Simulation summary

compound, symmetry, system, method, γ_(101) for the most stable termination [J m⁻²], electron work function ϕ of the (101) facet in its energetically favoured termination [eV]
orthorhombic Zr4BN, "Imma, no. 74", face: (1 0 1), DFT (PBEsol), 1.89, 4.27